DFT results

HSE06 predicts that a cobalt substitutional on gallium (Co(Ga)) in InGaZnO4 [P2/m] (Ga and Zn ordered in rows, charge +1, spin 3/2, about Cs symmetry, nucleus: O with 1 Co at 1.86 Å, 2 Zn at 2.01 Å and 1 Ga at 2.16 Å, 1.86 Å from the atom with the most spin) (remark: the ground state is unsure; the sign means little, as η is near 1) has a ¹⁷O nuclear quadrupole coupling e²Qq/h of -4.59 MHz and a η of 0.97.